First-principles data

r2SCAN shifted to the HSE06 gap predicts that CuIrS2 in P21/m has a theoretical absorption onset relative to the band gap of 0.23 eV, a direct absorption onset at α = 10 μm⁻¹ of 2.35 eV, a 589 nm absorption coefficient due to k-conserving transitions of 0.00 per μm and a theoretical maximum power conversion efficiency of a 0.5 μm thick solar cell from direct absorption of 16.7 %.
r2SCAN+U shifted to the HSE06 gap gives FeSe4O10 in Pnc2 a theoretical absorption onset relative to the band gap of 0.00 eV, a direct absorption onset at α = 10 μm⁻¹ of 0.58 eV, a 589 nm absorption coefficient due to k-conserving transitions of 5.5 per μm and a theoretical maximum power conversion efficiency of a 0.5 μm thick solar cell from direct absorption of 16.6 %.